| Crystal | Space group | System | measured | Method | Remark | Surface formation energy [J m⁻²] |
|---|---|---|---|---|---|---|
| rock-salt NaCl | Fm3̄m | (110) facet, 11.9 Å thick film | NaCl (Fm-3m): surface energy 0.3 J/m² (in air, splitting) | r²SCAN+D3(BJ) | doubtful: it includes the strain energy of another functional's geometry | 0.50 |
| double perovskite MgLa₂TiO₆ | - | (010) facet, 11.1 Å thick film | - | PBEsol | - | 1.17 |